crystal; space group; method; volume [Å³ per atom]
NbTiN2; P4/nmm, No. 129; r²SCAN; 10.2